| Formula | Space group | Theory | Sizes of spin moments (with spin-orbit coupling, Os) [μB] | Sizes of spin moments (with spin-orbit coupling, O) [μB] |
|---|---|---|---|---|
| trigonal Cs3KOs2O8 | P-3m1, trigonal | r2SCAN | 0.64 | 0.17 |